Calculated properties

| Compound | Symmetry | System | Theory | Remark | Result | experiment |
|---|---|---|---|---|---|---|
| monoclinic Bi₆Sn₃SbAs₂ | C2/m, No. 12 | - | DFT-LDA | - | density of states N(E) averaged over approximately EF ± 0.4 eV 0.546 states/eV per atom | - |
| orthorhombic La₂LiO₃H | Immm, No. 71 | (010) facet, film thickness 7.5 Å | N12-SX | - | computed smallest direct gap 3.790 eV | - |
| monoclinic Sn₂Ge₅Se₂Te₅ | Cm, No. 8 | neutral antisite Sn on the Ge sublattice (Sn_Ge) (site 4 of 5), 42-atom host supercell | CAM-B3LYP+SOC | - | computed maximum bandgap in the neighbourhood of the Fermi energy 2.313 eV; computed energy gap between occupied and unoccupied states 2.313 eV | - |
| monoclinic Ag₃Pt | C2/m, No. 12 | - | PET-MAD-S 1.6 (machine-learned potential) | without LO-TO splitting | highest optical phonon frequency at Γ 175 cm⁻¹ | - |
| cotunnite plumbous chloride | - | (001) facet, film thickness 10.0 Å | DFT (r2SCAN) | - | ionization potential 7.4 eV | - |
| cubic GaCoRuTa | F4̄3m, No. 216 | neutral Ru vacancy (V_Ru), 32-atom host supercell | DFT (r2SCAN) | - | mean radial displacement of the defect's first coordination shell (positive outward) -0.094 Å; maximum atomic displacement in the host lattice 0.109 Å | - |
| ilmenite-type magnesium titanium trioxide | - | - | BEEF-vdW | - | computed maximum bandgap in the neighbourhood of the Fermi energy 3.616 eV; computed energy gap between occupied and unoccupied states 3.616 eV | band gap 3.7 eV (geikielite) |
| pyrite-type platinic oxide | - | (001) facet, film thickness 9.8 Å | SevenNet-l3i5 (machine-learned potential) | - | surface formation energy 1.4 J m-2 | - |
| monoclinic ordered Cs₂SnBr₁.₅Cl₀.₅I₂ | C2/m, No. 12 | - | B1WC | doubtful: it includes the strain energy of another functional's geometry | excess enthalpy over a mechanical mixture of I4/mmm Cs₂SnCl₂I₂ and I4/mmm Cs₂SnBr₂I₂ 0.627 meV/atom | - |
| cubic AlRuNbMg | F4̄3m, No. 216 | (110) facet, film thickness 4.4 Å | PBEsol+DMFT | - | computed electronic band gap 0.0 eV | - |
| rhombohedral BeCs₄P₂ | R3̄m, No. 166 | - | DFT (r2SCAN) | - | computed smallest direct gap 1.681 eV | - |
| orthorhombic ordered Sn₀.₄Ge₀.₆Se₀.₂Te₀.₈ | Imm2, No. 44 | (100) facet, film thickness 6.3 Å | DFT (PBEsol) | doubtful | vacuum work function 4.7 eV | - |
| rhombohedral Ga₃Rh₄Sc | R3̄m, No. 166 | Pd atom occupying a Rh lattice site (Pd_Rh) (8-fold site), site fraction 1/16 | DFT (PBEsol) | - | substitution energy E_sub 0.4 eV | - |
| Ge2O3 | R-3 | - | hybrid DFT (HSE06) | - | median of the optical transition energies 9.068 eV | - |
| orthorhombic CuSbSe | Pmn2₁, No. 31 | (100) facet, film thickness 3.8 Å | v2-sregTM | - | ionization potential 4.7 eV | - |
| tetragonal Rh₂Ti₂La | I4/mmm, No. 139 | - | BEEF-vdW | - | density of states N(E) averaged over approximately EF ± 0.4 eV 0.945 states/eV per atom | - |